First-principles data

We ran PW91 on Cs2MoLiF6 (Fm-3m) (remark: doubtful) and found that its hole mass (harmonic mean over directions) is 8.070 m_e.
When spinel Sn3N4 (Fd-3m) (at 3 GPa) is calculated with DFT-PBE (remark: doubtful), the hole mass (harmonic mean over directions) is 0.832 m_e.